Calculated properties

r²SCAN run on orthorhombic V2Al [Cmcm, no. 63], under an applied pressure of 9 GPa finished: longest V bond length in the first coordination shell = 3.101 Å, (V − V_0)/V_0 = -4.793 %
r²SCAN run on orthorhombic V2Rh3 [Immm, no. 71], under an applied pressure of 4 GPa finished: longest V bond length in the first coordination shell = 2.919 Å, (V − V_0)/V_0 = -1.527 %
r²SCAN run on orthorhombic VRh [Cmmm, no. 65] finished: longest V bond length in the first coordination shell = 2.788 Å
r²SCAN run on monoclinic VMoSi3Ge [Cm, no. 8], +3% equibiaxial strain in (100) finished: longest V bond length in the first coordination shell = 2.687 Å, ε_zz (z normal to the (100) plane) = -1.071 %
r²SCAN run on orthorhombic NbVO5 [Ama2, no. 40], +3.6% equibiaxial strain in (001) finished: longest V bond length in the first coordination shell = 1.709 Å, ε_zz (z normal to the (001) plane) = -6.700 %
r²SCAN run on monoclinic Ag2VPO6 [C2/m, no. 12], +2% equibiaxial strain in (010) finished: longest V bond length in the first coordination shell = 1.692 Å, ε_zz (z normal to the (010) plane) = -0.972 %
r²SCAN+D3(BJ) run on monoclinic V2S5 (vanadium pentasulfide) [P21/m, no. 11], +1% equibiaxial strain in (001) finished: longest V bond length in the first coordination shell = 2.662 Å, ε_zz (z normal to the (001) plane) = -1.061 %
r²SCAN run on orthorhombic VSi2 (vanadium disilicide) [Fddd, no. 70] finished: longest V bond length in the first coordination shell = 2.703 Å
r²SCAN run on monoclinic V2Al3 [C2/m, no. 12], ε_[001] = +1%, uniaxial finished: longest V bond length in the first coordination shell = 2.743 Å, mean transverse normal strain = -0.279 %
r²SCAN run on V3B4 [Immm], +1% uniaxial strain along [100] finished: longest V bond length in the first coordination shell = 2.345 Å, mean transverse normal strain = -0.167 %
r²SCAN run on orthorhombic V2MoO8 [Cmm2, no. 35], ε_[001] = +2%, uniaxial finished: longest V bond length in the first coordination shell = 2.005 Å, mean transverse normal strain = -0.219 %
r²SCAN run on monoclinic VP2 (vanadium diphosphide) [C2/m, no. 12], ε_[001] = -0.8%, uniaxial finished: longest V bond length in the first coordination shell = 3.116 Å, mean transverse normal strain = 0.131 %